- ZnCdSn2O6 [R32]: MACE-MPA-0 (machine-learned potential) (remark: doubtful: the cell and its end members may not have kept one structure) ΔH_mix relative to CdSnO₃ (R3̄c) and ZnSnO₃ (R3̄c) 17.35 meV/atom